a-HfO2/a-In3GaZn2O8 stack, O atom (bonded to 1 Ga at 1.94 Å, 2 In at 2.20 to 2.24 Å and 1 Hf at 2.37 Å; 4.3 Å from the defect's centre; 1.1 Å into the amorphous In3GaZn2O8 from the interface) at an O vacancy (charge +2; 0.5 Å into the amorphous In3GaZn2O8 from the interface) in a stack / hybrid DFT (HSE06) (remark: one small model of the interface; includes a wider rearrangement of the stack) / ground-state O partial charge from intrinsic atomic orbitals -0.84 e
diamond-cubic Ge in Fd-3m, P on Ge's site next to P on Ge's site, net spin 1 μB at charge +1 and 0 μB at charge 0 / DFT (r2SCAN) (remark: the pair isn't bound at some charges; such barriers missed their lab check, and real ones can be far lower) / E_b (Marcus), electron capture, q = +1 0.03 eV / E_b (Marcus), hole capture, q = 0 0.02 eV
substitutional Pt_Si near the interface of SiO2 with an Si(001) substrate, at a depth of 3.6 Å in the Si from interface 1 / HISS (remark: one site in one model) / Fermi energy relative to the Si VBM at which charge states +1 and 0 are equally stable 0.06 eV / Fermi energy relative to the Si VBM at which charge states 0 and -1 are equally stable 1.02 eV
alpha-Al2O3 in R-3c, interstitial Co, charge 0, spin 1/2, about C1 symmetry, nucleus: O with 4 Al at 1.89 to 2.00 Å, 2.37 Å from the atom with the most spin / hybrid DFT (HSE06) (remark: this charge is never the stable one) / isotropic ¹⁷O hyperfine constant A_iso -25.4 MHz / ¹⁷O dipolar hyperfine coupling T (A∥ = a_iso + 2T) -4.13 MHz / oxygen-17 quadrupole coupling constant (QCC) 1.69 MHz / nuclear quadrupole coupling asymmetry η 0.79 / Voronoi atomic spin population ρ 0.022 electrons / s-projected spin magnetization within the atom's PAW sphere 0.003 electrons
amorphous indium zinc oxide with an atomic In:Zn ratio of 1:1, O atom (bonded to 2 In and 2 Zn; 3.04 Å from the defect) at an O vacancy with one H 2.0 Å away (charge -1; as H on metal; the missing O was bonded to 3 In and 1 Zn; the metals nearest to the vacant site are Zn at 1.5 Å, In at 2.0 Å, In at 2.3 Å, In at 2.8 Å and In at 3.0 Å) / LAK on r2SCAN geometries (remark: such values missed their lab check; a learned potential made the glass; it may ionize in a larger cell; metals trap two of the electrons, and in HSE06 such forms are almost never as stable as charge +1) / ¹⁷O NMR quadrupolar coupling parameter C_Q 2.65 MHz
formation of Rh(CH2CHCH2)(CO)* and CO* from Rh(CH2CHCH2)(CO)2* on rhodium (211) precovered with CH2CHCH2 at an areal density of 1.9 × 10¹⁴ cm⁻², lateral cell area: 1.07 nm² / optB88-vdW//rev-vdW-DF2 (remark: the same calculation in rev-vdW-DF2 missed its lab check on clean surfaces' barriers; the layer rearranges into a higher form than its reference, and a lower one may exist) / activation energy from the adsorbed reactant 0.25 eV / E_TS relative to the gas-phase reactant -3.26 eV / transition-state energy relative to that on the clean surface, both referenced to the gas phase 0.85 eV
gaseous SnOBr2, name: dibromooxotin / binary-encounter-Bethe (BEB) theory on Hartree-Fock orbitals with an ωB97M-V threshold (remark: this method missed its lab check) / maximum of the total ionization cross section σ_ion(E) for electron collisions 12.1 Å²
diamond cubic Si in Fd-3m, N on Si's site next to S on Si's site, charge 0, spin 1/2, about C3v symmetry, nucleus: S with 3 Si at 2.31 Å, part of the defect, 2.31 Å from the atom with the most spin / PBEsol on HSE06 geometries (remark: the cell is far too small for this state; sensitive to the k-mesh; the isotropic part lacks core polarization) / isotropic ³³S hyperfine constant 107 MHz / ³³S axial hyperfine coupling constant b (where A∥ = a + 2b) 0.58 MHz
bare Ru(0001), band of the symmetric Si-C stretch of CH3 bonded to Ru and Si (one mode per cell) at the reacting site after the step SiHMe3 → SiMe3* + H*, 1.0 nm² cell / r2SCAN+rVV10 (remark: not checked against measurements; the product may have lower forms) / integrated IR absorption intensity per cell, polarised along the surface normal 0.7 km/mol
subsurface interstitial N under the Si-terminated TaSi2(10-12) surface, the most weakly bound atom of an adsorbed layer of 4.9 N atoms/nm² (5 per cell), with the others left on the surface, most stable site 2.15 to 4.3 Å deep / rev-vdW-DF2 / z(N) − z(top atoms of clean surface) -2.67 angstrom / nearest-neighbor N–Si distance 1.73 angstrom / nearest-neighbor N–Ta distance 2.06 angstrom / shortest distance from this nitrogen atom to another nitrogen atom of the layer 3.16 angstrom / Bader charge on N -2.10 e
V substituted at the Ta position in non-crystalline Ru37Ta37N26, site average / PBEsol on r2SCAN geometries (remark: not checked against measurements; a learned potential made the glass; only 2 sites gave a value; sites were chosen for an easy hop of the host's atom) / migration energy for exchange with a neighbouring Ta vacancy 1.21 eV
the reaction Al(CH3)3* → Al(CH3)2* + CH3* on Al/Ni-terminated NiAl(110) precovered with 3.0 Me-amd per nm², 1.64 nm² cell, Me-amd: N,N'-dimethylacetamidinate / rev-vdW-DF2 (remark: this method missed its lab check on clean surfaces' barriers; the saddle has no imaginary mode on a rigid slab; it binds differently on the clean surface; the clean surface's cell may differ in width) / transition-state energy relative to that on the clean surface, both referenced to the gas phase 1.45 eV
cubic TiN in Fm-3m, cubic, brittle cleavage along a (100) sheet of Mo solutes occupying Ti lattice sites, 1 Mo per 4 primitive 2D cells (2.79 nm⁻²), neutral cell, cleavage plane between layers 2.12 Å apart, both faces expose Ti and N / DFT (r2SCAN) / traction at a rigid opening displacement of 0.25 Å 30.9 GPa / traction at a rigid opening displacement of 0.37 Å 33.2 GPa / traction at a rigid opening displacement of 0.45 Å 32.8 GPa / traction at a rigid opening displacement of 0.65 Å 28.0 GPa / traction at a rigid opening displacement of 0.9 Å 19.4 GPa / traction at a rigid opening displacement of 1.4 Å 7.67 GPa
amorphous gallium zinc oxide with an atomic Ga:Zn ratio of 1:1, Zn atom (bonded to 4 O; 3.55 Å from the defect) at an O vacancy (charge +2; the missing O was bonded to 4 Zn; nearest metals Zn at 1.8 Å, Zn at 2.1 Å, Zn at 2.4 Å, Zn at 2.5 Å and Ga at 3.0 Å) / LAK on r2SCAN geometries (remark: such values missed their lab check; a learned potential made the glass) / C_Q(⁶⁷Zn) 22.1 MHz
β-Si3N4(0001) with 6.0 NH2 and 6.0 NH per nm², after adsorbing 5.3 HF per nm², removal of one surface atom as NH3(g), 1.50 nm² cell / HSE06//r2SCAN+rVV10 (remark: not checked against measurements; an upper bound) / ΔE_removal at the most favorable site found, with any ligands drawn from the surface 0.29 eV
Ta4N3 in I4/mmm, C trapped at a vacancy of N, the lowest of the inequivalent N sites, C next to 6 Ta / DFT (r2SCAN) / lowest of the three local vibrational mode energies of C (host atoms fixed) 84 meV / second-lowest of the three local vibrational mode energies of C (host atoms fixed) 86 meV / highest of the three localised-mode energies of carbon (frozen host) 86 meV
monoclinic HfO2 in P21/c, Sc on Hf's site next to W on Hf's site, charge 0, spin 1/2, about C1 symmetry, nucleus: W with 7 O at 1.90 to 2.22 Å, part of the defect and with the most spin / hybrid DFT (HSE06) (remark: transition-metal guests' couplings missed their lab check; much of the isotropic part may be the PAW potential's error; the PAW potential made test molecules' isotropic parts too large; the orbital term is left out, and may be large; the isotropic part lacks core polarization; in a test radical the isotropic part was over 25% off the all-electron value) / smallest-magnitude principal value of A(¹⁸³W) -103 MHz / tungsten-183 principal hyperfine parameter (middle by magnitude) -183 MHz / ¹⁸³W principal hyperfine coupling constant of largest magnitude -233 MHz
single Au adatom on clean RuAl(110) / rev-vdW-DF2 (remark: the same calculation in r2SCAN+rVV10 missed its lab check on metal adatoms) / adatom adsorption energy, E_ads = E(slab+atom) − E(slab) − E(atom) -3.372 eV
wurtzite BeO, La_Be defect, charge state +1, free-carrier scattering neglected, defect concentration 1 × 10²⁰ cm⁻³, directionally averaged / PBEsol (partly with r2SCAN force constants) + T-matrix and Boltzmann transport (remark: the same calculation in r2SCAN missed its lab check on dopants that give free carriers; the defect's scattering is probably a little low) / lattice thermal conductivity suppression (1 − κ_L/κ_L,0) at 300 K 68 % / defect contribution to the thermal resistivity at 300 K 5.7 m K/kW
pristine Cu(111), C atom (bonded to 2 H, C and In) of intact adsorbed (3-dimethylaminopropyl)dimethylindium, surface coverage 1.14 nm⁻² / r2SCAN on r2SCAN+rVV10 geometries (remark: partly dissociated, with a bond stretched by over 18%; at best metastable, as a reacted form is lower) / C Bader charge (ground state) -0.36 e / Q_Bader of C (final state, incl. core-hole charge) -1.14 e / increase in the adsorbate's Bader electron population with the core hole (an overestimate of the charge transfer) 0.54
gaseous V(vinyl)Cl3, name: trichloro(vinyl)vanadium / CCSD(T)//ωB97X-D3(BJ) (remark: not checked against measurements; a large triples correction; this method's vertical and adiabatic electronic energies are in an impossible order, so at least one is poor) / first vertical ionization energy 8.55 eV
orthorhombic MoN in Pnma, orthorhombic, Li dissolved, chemical potentials bounded by the elemental phases or spontaneous vacancy formation, competing compounds not considered / optB86b-vdW on r2SCAN geometries (remark: the same calculation in r2SCAN missed its lab check; the perfect host can distort, which makes this less sure; this route is in doubt) / Mo-rich equilibrium activation enthalpy of diffusion via V_Mo, with its most stable site as the zero of energy 3.76 eV / activation energy for Mo-vacancy-mediated diffusion at equilibrium under N-rich conditions, referenced to the most stable site 2.69 eV
amorphous In-Ga-Zn oxide (In:Ga:Zn = 5:1:3), O atom (bonded to 2 In and 1 Zn; to 2 In and 2 Zn without the defect; 2.79 Å from the defect) at an O vacancy holding one H (charge -1; as H on metal; the missing O was bonded to 2 In and 2 Zn; nearest metals In at 1.7 Å, In at 2.0 Å, Zn at 2.3 Å, Zn at 2.9 Å and Ga at 3.6 Å) / LAK on r2SCAN geometries (remark: such values missed their lab check; a learned potential made the glass; it may ionize in a larger cell; metals trap two of the electrons, and in HSE06 such forms are almost never as stable as charge +1) / ¹⁷O NMR quadrupolar coupling parameter C_Q 4.32 MHz
isolated Au adatom on single-layer MoTe2 / transition-state theory on r2SCAN+rVV10 (remark: this method missed its lab check on barriers) / single-path hopping rate in the most favourable direction at 25 °C 4.2e+09 s⁻¹ / single-path hopping rate in the most favourable direction at 100 °C 1.4e+10 s⁻¹ / single-path hopping rate in the most favourable direction at 250 °C 5.4e+10 s⁻¹
an N vacancy near the interface of Al2O3 on Al0.25Ga0.75N(0001), 0.9 Å into the Al0.25Ga0.75N from interface 2, the N face, (000-1), of Al0.25Ga0.75N against Al2O3, at a site bonded to 1 Al + 3 Ga / TASK (remark: one site in one model; a metastable level in HSE06; the same calculation in HSE06 missed its lab check) / E(+2/+1) − E_V, with E_V of Al0.25Ga0.75N 0.43 eV
cubic Mo in Im-3m, cubic, pair of substitutional Al and Cl atoms on the Mo sublattice, supercell size: 108 sites / DFT (r2SCAN) / distance between the aluminum and chlorine atoms in the most energetically favorable arrangement found 4.15 angstrom
h-BN, B_N–B_N center, at the measured lattice, charge +1, spin 1/2, about Cs symmetry, nucleus: N with 3 B at 1.40 to 1.42 Å, 2.51 Å from the atom with the most spin / hybrid DFT (HSE06) / isotropic ¹⁴N hfcc 2.75 MHz / dipolar hyperfine coupling T of ¹⁴N (A∥ = A_iso + 2T) 4.42 MHz / ¹⁴N nuclear quadrupole coupling constant 1.45 MHz / nuclear quadrupole coupling asymmetry η 0.59 / Voronoi atomic spin population ρ 0.080 electrons / s-projected spin magnetization within the atom's PAW sphere 0.002 electrons
amorphous indium gallium oxide with an atomic In:Ga ratio of 1:5, In atom (bonded to 5 O; 2.32 Å from the defect) at an O vacancy holding two H (charge +2; as one H on metal and a hydroxyl; the missing O was bonded to 1 In and 2 Ga; nearest metals Ga at 1.8 Å, Ga at 1.9 Å, In at 2.3 Å, Ga at 3.1 Å and Ga at 3.3 Å) / HSE06 on r2SCAN geometries (remark: such values missed their lab check, which had only other elements; a learned potential made the glass) / C_Q (e²qQ/h) of ¹¹⁵In -121 MHz
hcp Ru(0001) / 4 atomic planes of W2N (fcc metal with ordered N in half of its octahedral holes)(001) / hcp Ru(0001) junction, films in order from the bottom, supercell of 15/5/15 surface cells, strained ≤ 2.4% to match, close-packed rows of each film at 4° then 4° to those of the film below / DFT (r2SCAN) (remark: this method missed its lab check; an idealized interface; a layer is distorted or partly rebuilt; it has moments that may be an artifact; a lower structure may exist) / work of adhesion W_ad between the bottom Ru layer and the W2N 4.72 J/m2
silver diffusion along the coincidence-site-lattice interface between copper (111) and nitrogen-terminated TiN(111), 4:3 coincidence cell, rotation angle 30°, TiN strained by -2.4% and -2.4% / RPBE (remark: the same calculation in r2SCAN missed its lab check; an idealized interface) / energy of substitutional Ag relative to the lowest-energy Ag configuration there 0.00 eV / relative energy of the substitutional Ag–vacancy pair on Cu sites, referenced to the most stable Ag state there 0.05 eV
clean C54-TiSi2(001), C atom (in C6MoO5; bonded to O and Mo; C-O 1.15 Å, C-Mo 2.05 Å; one of 4 alike) of reacted Mo(CO)6 (split into C6MoO5 (on Si and Ti) and O (on Si and Ti)), surface coverage 0.64 nm⁻² / PBEsol ΔSCF on r2SCAN+rVV10 geometries (remark: not checked against measurements; the thin slab distorts; the surface is metastable, as it has a lower form; other products may be lower) / C 1s core-level shift (work function of the adsorbate-free surface added) with respect to C bound to O and Mo in gaseous molybdenum hexacarbonyl -3.43 eV
HfO2:Al (Pca2₁, 12.5% cation-site substitution, 3.12% of O sites vacant for charge balance), (001) film biaxially strained by 0%, one Hf28Al4O62 SQS, P reversal in 32 f.u., lowest path found, path unconstrained / DFT (LDA) (remark: not checked against measurements; a more distorted form of the stress-free polar phase is lower) / energy barrier to polarisation reversal, ΔE_b 6.3 meV per formula unit